First-principles data

At the DFT-r2SCAN level, K2PdH4 [I4/mmm] shows a splitting of the top two valence bands of 0.55 eV. At the DFT-r2SCAN level, Y2RuAuC [P4/mmm] shows a density of states at the Fermi level with spin-orbit coupling of 0.46 per eV per atom.